According to r2SCAN+D4, NbSeF3 (space group R3m) has a crystallographic density D_x of 3.25 g/cc.
According to r2SCAN+rVV10, BiAlF6 (space group R-3) has a crystallographic density D_x of 5.52 g/cc, a formation energy ΔE_cp relative to the most competing phases of 66 meV per atom and an E_coh per atom of 4.67 eV atom⁻¹.
At the r2SCAN+rVV10 level, rhombohedral LiNbCl6 (space group R-3) shows a crystallographic density D_x of 2.83 g/cc, a formation energy ΔE_cp relative to the most competing phases of 21 meV per atom and an E_coh per atom of 3.73 eV atom⁻¹.
At the DFT (r2SCAN) level, trigonal Pr6O7Se2 (space group P31m) shows a crystallographic density D_x of 6.23 g/cc and a formation energy ΔE_cp relative to the most competing phases of 53 meV per atom.